First-principles data

Within rev-vdW-DF2//r2SCAN+rVV10, WCl6 on fluorinated α-Al2O3(0001) with 15.3 bridging F/nm² (undissociated, 0.73 molecules/nm²) (remark: not checked against measurements) is found to have an energy of adsorption, negative when adsorption is favorable of -0.31 eV. Within rev-vdW-DF2, WCl6 on Si-terminated tetragonal WSi2(112) (remark: this method missed its lab check; some starts fell apart, so it may be short-lived) is found to have an Ead (negative = bound) of -2.27 eV and an E_form (ref. W(s), HCl(g), H2(g)) of -3.54 eV.